First-principles data

Compound & Symmetry & System & Functional & Remark & Surface energy [J m⁻²] \\
\hline
Cd2Ge2As3P & C2 & (10-1) surface & r²SCAN & - & 0.7 \\
hexagonal ordered ThMg$_{1.5}$Cd$_{0.5}$ & #194 & (10-12) surface & r2SCAN+rVV10 & - & 1.2 \\
CuCd2InSe4 & Cm & (11-1) surface & RPBE & - & 0.2 \\
orthorhombic CdGaON & #29 & (010) surface & r2SCAN+rVV10 & - & 1.2 \\
Ca3Cu8Sn4 & P63mc & (10-10) surface & r²SCAN & - & 1.0 \\
tetragonal LaCu$_{2}$Sn$_{2}$ & #129 & (102) surface & r²SCAN & - & 1.0 \\
B11 TiAu & P4/nmm & (110) surface & r²SCAN & - & 1.6 \\
realgar (As4S4) & P21/c & (010) surface & r2SCAN+rVV10 & - & 0.2 \\
Rh3AsSe7 & R3 & (10-10) surface & r2SCAN+rVV10 & may be polar & 1.1 \\
tetragonal PaB$_{4}$ & #127 & (221) surface & r2SCAN+rVV10 & - & 2.4 \\
rhombohedral Pd$_{20}$Sb$_{7}$ & #148 & (11-20) surface & r2SCAN+rVV10 & - & 1.5 \\
Hf3Al4C6 & R-3m & (0001) surface & r²SCAN & - & 1.2 \\
orthorhombic MgAl$_{2}$GeN$_{4}$ & #31 & (210) surface & r²SCAN & - & 2.1 \\
TaFeGe & Pnma & (210) surface, no spin & PBEsol & - & 2.3 \\
rhombohedral Sr$_{3}$Ga$_{2}$O$_{6}$ & #148 & (11-20) surface & r2SCAN+rVV10 & - & 1.2 \\
tetragonal Fe$_{4}$Ir & #87 & (321) surface & r²SCAN & - & 2.8 \\
petzite Ag3AuTe2 & - & (321) facet & r2SCAN+rVV10 & - & 0.5 \\
triclinic Bi$_{16}$HfO$_{19}$(SO$_{3}$)$_{7}$ & #1 & (-111) surface & r²SCAN & - & 0.4 \\
LaBi3Te6 & R3m & (0001) surface & r2SCAN+rVV10 & - & 0.2 \\
tetragonal HfTiCu & #129 & (102) surface & r²SCAN & - & 2.1 \\
orthorhombic Cr$_{3}$Ir$_{7}$ & #38 & (031) surface & r²SCAN & - & 2.9 \\
monoclinic K$_{2}$Pt$_{2}$Sn & #15 & (101) surface & r2SCAN+rVV10 & - & 0.7 \\
cubic CaZrO3 & Pm-3m & (100) surface & r²SCAN & perhaps lowered by a distortion & 1.1 \\
orthorhombic Ti$_{2}$BeB$_{3}$ & #25 & (010) surface & r²SCAN & - & 3.8 \\
triclinic RbTlS$_{4}$ & #1 & (1-10) surface & r2SCAN+rVV10 & perhaps lowered by a distortion & 0.3 \\
rhombohedral Y$_{3}$BiO$_{6}$ & #148 & (12-32) surface & r²SCAN & perhaps lowered by a distortion & 1.0 \\
Sr24Hf6O35Te & P1 & (210) surface & r²SCAN & - & 0.8 \\
rhombohedral Ti$_{8}$C$_{3}$N$_{2}$ & #166 & (01-15) surface & r²SCAN & - & 2.5 \\
MgNi4O8 & R-3m & (01-12) surface & r2SCAN+U & - & 1.1 \\
tetragonal Zr$_{2}$Ni$_{2}$Ag & #127 & (221) surface, spin polarization neglected & r²SCAN & - & 1.9 \\
TaNb2Pd & Cmmm & (113) surface & r²SCAN & - & 2.3 \\
tetragonal TaGa & #123 & (100) surface & r²SCAN & - & 2.0 \\